Computed values

tetragonal Sr2IrAuC (space group P4/mmm) | DFT-r2SCAN | energy of formation: -0.5 eV per atom